Relaxed structures from a DFT study of a free-standing (111) film of 5 cation layers cut from polar orthorhombic (Pca21) Hf0.5Zr0.5O2; polar axis c, Hf and Zr in alternate planes, in-plane lattice relaxed, with areas as cut, with 1 × (OH⁻ added on the positive face and H⁺ added on the negative face) per 45 Å² cell

They can include metastable forms, forms that only their symmetry keeps from distorting, and reference structures, such as a clean host or a free molecule. Many lattices were held, and may come from another functional. Learned potentials proposed many of the starting structures, and made any amorphous part.

A film (2 H, 10 Hf, 41 O and 10 Zr atoms), relaxed in r2SCAN+rVV10:
63
Lattice="7.1419 0 0 3.5415 6.3552 0 0 0 30" pbc="T T F"
H 8.667 3.833 6.996
O 8.113 3.375 7.636
O 0.983 0.145 8.198
O 8.778 5.861 8.275
O 3.668 2.627 8.442
Zr 1.762 1.788 9.025
Zr 3.479 4.987 9.043
Hf 5.136 1.382 9.236
Hf 7.328 4.589 9.314
O 6.804 2.542 9.405
O 3.387 0.278 9.798
O 5.197 4.57 10.038
O 9.094 3.794 10.066
O 6.393 0.051 10.442
O 4.57 2.085 11.13
O 1.595 1.447 11.153
O 7.274 4.657 11.49
Zr 3.468 0.463 11.931
Zr 5.385 3.733 12.002
Hf 8.848 3.36 12.141
Hf 7.189 0.282 12.265
O 3.383 4.518 12.292
O 6.967 2.325 12.744
O 5.453 5.785 12.909
O 5.178 0.227 13.044
O 2.832 2.034 13.316
O 5.16 3.451 14.134
O 8.193 4.094 14.058
O 7.263 0.308 14.476
Zr 7.032 2.49 14.891
Zr 8.915 5.745 14.988
Hf 5.231 5.371 15.059
O 3.364 0.169 15.21
Hf 3.591 2.275 15.181
O 3.375 4.324 15.695
O 5.443 1.46 15.866
O 1.597 2.22 15.977
O 6.431 4.078 16.242
O 4.632 6.07 17.002
O 8.734 5.492 17.113
O 3.66 2.323 17.414
Zr 3.445 4.501 17.818
Zr 1.793 1.372 17.933
Hf 5.225 1.065 18.059
O 6.924 2.186 18.141
Hf 7.153 4.315 18.112
O 6.924 6.331 18.659
O 8.99 3.478 18.79
O 5.17 4.176 18.898
O 10.031 6.094 19.205
O 1.599 1.183 20.031
O 4.592 1.762 19.972
O 7.235 4.378 20.371
Zr 5.318 3.498 20.832
Zr 3.467 0.13 20.875
Hf 8.721 3.014 20.865
Hf 7.026 0.012 21.097
O 3.28 4.118 21.146
O 6.881 2.151 21.582
O 5.272 5.505 21.644
O 8.711 6.197 21.858
O 2.694 1.717 22.221
H 3.163 2.01 23.004
